Computed values

We ran MS-B86bl on a neutral La-on-Zr antisite defect in tetragonal La2Zr2O5Te2 (I4/mmm) (33-atom supercell, elemental reference states) (remark: doubtful: it includes the strain energy of another functional's geometry) and found that its formation energy is 0.45 eV.
When a neutral V vacancy (next to 2 Al and 6 V) in V7Al (Cmmm) (32-atom cell, Al-rich) is calculated with HSE (remark: doubtful: it includes the strain energy of another functional's geometry), the formation energy is 2.96 eV.
We ran PET-OMAD-S (machine-learned potential) on a neutral Pt-site vacancy in triclinic Pt2Au13 (P-1) (Au-rich environment, 30 atoms per supercell) and found that its formation energy is 0.61 eV.
We ran GGA-PBEsol on a neutral O vacancy in AuCoO2 (R-3m) (28-atom cell, from the pure elements) and found that its formation energy is 2.71 eV.
When a neutral Ag-site vacancy (next to 8 Ag, 3 Mg and 1 Y) in monoclinic MgYAg6 (C2/m) (32-atom supercell, elemental reference states) is calculated with HSE (remark: doubtful: it includes the strain energy of another functional's geometry), the formation energy is 0.81 eV.
We ran rVV10 on a neutral B interstitial in Ta2WSe4Te2 (P3m1) (36-atom cell, from the pure elements) (remark: doubtful: the cells may differ in a second way, such as a distortion that only some of them made, so their differences needn't come from the stated change) and found that its formation energy is 1.07 eV.
When a neutral N-site vacancy in triclinic VNCl4 (P-1) (36-atom supercell, elemental reference states) is calculated with rVV10, the formation energy is -1.36 eV.
When a neutral Ni-site vacancy in cubic Ni4CuIn (F-43m) (24-atom supercell, elemental reference states) is calculated with SevenNet-0 (machine-learned potential), the formation energy is 0.66 eV.
We ran GGA-PBEsol on a neutral Ni-site vacancy (4-fold site) in triclinic HfZrTiPdNi3As4 (P1) (33-atom supercell, elemental reference states) and found that its formation energy is 1.30 eV.
We ran r²SCAN on a neutral Ga-on-Fe antisite (site 2 of 2) in MnFe6Ga (P-6m2) (24-atom cell, from the pure elements) and found that its formation energy is -0.50 eV.
We ran r2SCAN+rVV10 on a neutral H interstitial in W3CrCN3 (P3m1) (32-atom cell, from the pure elements) and found that its formation energy is 1.04 eV.
When a neutral P-on-In antisite defect (site 2 of 2) in trigonal ordered In0.5Al0.5P0.25As0.75 (P3m1) (32-atom supercell, elemental reference states) is calculated with PET-OMat-S (machine-learned potential), the formation energy is 1.63 eV.